Computed values

formula & space group & functional & result \\
\hline
AsAuF$_{7}$ & Imma, no. 74 & r2SCAN meta-GGA & field gradient Vzz (Au) 22.8 ×10²¹ V/m²; field gradient's asymmetry (Au) 0.52; quadrupole coupling size (Au) 301 MHz; highest NQR line (Au) 157 MHz \\
BFeNi & Pnma, no. 62 & r²SCAN + spin-orbit coupling & orbital moments (spins along a, Fe) 0.046 μB; orbital moments (spins along b, Fe) 0.044 μB; orbital moments (spins along b, Ni) 0.017 μB \\
Ca$_{2}$NbO$_{4}$ & Pbam, no. 55 & r2SCAN meta-GGA & electron mass (along b) 4.8 m_e; electron mass (along c) 5.9 m_e; electron mass (along a) 6.3 m_e \\
Ba5Pd2Au & I4/mcm & r2SCAN meta-GGA & quadrupole coupling size (Au) 214 MHz; highest NQR line (Au) 107 MHz \\